TiWMoC2 (R3m, #160) by PET-OMat-S (machine-learned potential) -> lowest optical phonon at the zone centre (negative if imaginary) 107.9 cm⁻¹
ordered In0.75Ga0.25Se (I-42m, #121) by r2SCAN meta-GGA -> lowest optical phonon at the zone centre (negative if imaginary) -41.40 cm⁻¹
ordered Ga0.5Al0.5N (R3m, #160), (0001)-plane biaxial strain: +2% by PET-MAD-S 1.6 (machine-learned potential) -> lowest optical phonon at the zone centre (negative if imaginary) 189.1 cm⁻¹
WRu2 (P-3m1), on the lattice of WMo2 by PET-OMat-S (machine-learned potential) -> lowest optical phonon at the zone centre (negative if imaginary) -90.58 cm⁻¹
WZ indium monoarsenide, (0001)-plane biaxial strain: +1% by SevenNet-0 (machine-learned potential) -> lowest optical phonon at the zone centre (negative if imaginary) 45.31 cm⁻¹
PbSiGe2 (Pmm2, #25) by MACE-MPA-0 (machine-learned potential) -> lowest optical phonon at the zone centre (negative if imaginary) 56.43 cm⁻¹
ordered Cd0.5Zn0.5S (P-4m2, #115) by DFT-LDA -> lowest optical phonon at the zone centre (negative if imaginary) 65.27 cm⁻¹
ZrTi2NbSi8 (Pmm2, #25) by MACE-MPA-0 (machine-learned potential) -> lowest optical phonon at the zone centre (negative if imaginary) 80.59 cm⁻¹
KCuO2 (Cmcm) by DFT (PBEsol) -> lowest optical phonon at the zone centre (negative if imaginary) 89.06 cm⁻¹
ordered CsBr0.5I0.5 (P4/mmm, #123) by BLYP -> lowest optical phonon at the zone centre (negative if imaginary) 20.99 cm⁻¹
SnZn2S3 (I4/mmm, #139) by PET-MAD-S 1.6 (machine-learned potential) -> lowest optical phonon at the zone centre (negative if imaginary) -118.2 cm⁻¹
4H-germanium carbide, (0001)-plane biaxial strain: -1% by r2SCAN meta-GGA -> lowest optical phonon at the zone centre (negative if imaginary) 119.2 cm⁻¹
WGeV (I4mm, #107) by SevenNet-l3i5 (machine-learned potential) -> lowest optical phonon at the zone centre (negative if imaginary) 120.7 cm⁻¹
ilmenite-type magnesium metasilicate, uniaxial strain ε = +2% along [0001] by r2SCAN+rVV10 -> lowest optical phonon at the zone centre (negative if imaginary) 278.7 cm⁻¹
wurtzite indium mononitride (P63mc, #186), (0001)-plane biaxial strain: -2.25% by PET-OMat-S+D3(BJ) (machine-learned potential) -> lowest optical phonon at the zone centre (negative if imaginary) 76.36 cm⁻¹
Rb2PbO3 (Cmcm) by DFT (PBE) -> lowest optical phonon at the zone centre (negative if imaginary) -76.74 cm⁻¹
ordered Zr0.5Hf0.5O2 (P-4m2, #115), uniaxial strain ε = +3.6% along [110] by DFT (PBE) (remark: doubtful) -> lowest optical phonon at the zone centre (negative if imaginary) -56.65 cm⁻¹
TlAuBi2 (P4/mmm, #123) by SevenNet-0 (machine-learned potential) (remark: doubtful: it relaxed to a cell whose proportions differ from the given one's by over 8%) -> lowest optical phonon at the zone centre (negative if imaginary) -52.76 cm⁻¹
Hf5Zr2C7 (C2/m, #12) by PET-OMAD-S (machine-learned potential) -> lowest optical phonon at the zone centre (negative if imaginary) 100.2 cm⁻¹
KI (potassium iodide), ultrathin sheet by MACE-MPA-0 (machine-learned potential) -> lowest optical phonon at the zone centre (negative if imaginary) 25.20 cm⁻¹
alpha-moly disilicide, (110)-plane biaxial strain: -0.75% by MACE-MPA-0 (machine-learned potential) -> lowest optical phonon at the zone centre (negative if imaginary) 252.4 cm⁻¹
Ga2TeSe (P-6m2), -0.8% uniaxial strain along [1-100] by PBE+D3(BJ) -> lowest optical phonon at the zone centre (negative if imaginary) 20.17 cm⁻¹
FeCo4Ni3 (P3m1, #156) by MEAM (force field) -> lowest optical phonon at the zone centre (negative if imaginary) 56.82 cm⁻¹
Sr2PdO3 (Immm), -1% uniaxial strain along [001] by r2SCAN meta-GGA -> lowest optical phonon at the zone centre (negative if imaginary) -71.04 cm⁻¹